Computed values

formula	space group	case	method	remark	result
W₅Ta (1 0 0) surface	C2/m	14.3 Å thin film	r2SCAN	-	E_surf 4.34 J m-2
Hf₂S₃ (112̄0) surface	R3̄	12.1 Å thin film	HSE06	-	calculated VBM–CBM gap 0.00 eV
Sc4SeS2	R-3m	neutral S vacancy, 28-atom cell, from the pure elements	HSE06	doubtful: it includes the strain energy of another functional's geometry	formation energy E_f 4.55 eV
Y3Cu2	Cmmm	(110) surface, 4.2 Å film	r2SCAN	-	D(E) averaged from about 0.2 eV below to about 0.2 eV above E_F 1.065 states/eV per atom
Sc8C2N3	C2/m	-	PBEsol	doubtful: the average over energy may be far from the value at the Fermi level itself, and can even change the other way	D(E) averaged from about 0.4 eV below to about 0.4 eV above E_F 0.555 states/eV per atom
ZnRhSr₂ (112̄0) surface	R3m	8.6 Å thin film	r2SCAN	-	WF 2.68 eV
GeBiTe3	P-31m	sheet, 3 layers	r2SCAN+D3(BJ)-ATM	doubtful	electron effective mass 0.11 mₑ
ScSbSe2Te	P1	Cl substituting for Te (next to 2 Sb and 1 Sc), 1 in 6	rMS-RPBEl	-	calculated width of the largest electronic gap close to E_F 0.498 eV; calculated energy gap between occupied and unoccupied states 0.000 eV
MoKPO₅Cl (1 0 0) surface	P4/nmm	9.7 Å thin film	PBEsol	-	largest on-site spin moment 0.461 μB
MgBaS₂ (0 0 1) surface	Pnma	20.7 Å thin film	r2SCAN	-	E_surf 0.63 J m-2
Au₄HfMg₃	P4/mmm	-	r2SCAN	-	D(E) averaged from about 0.2 eV below to about 0.2 eV above E_F 0.438 states/eV per atom
Ba2Ir3O8	C2/m	Cl substituting for O (site 2 of 3), 1 in 16	r2SCAN	-	a 12.21 Å; unit-cell parameter b 6.546 Å; cell length c 5.461 Å; mean distance between the dopant and its 2 nearest neighbours 2.358 Å; relative change in volume per atom 2.649 %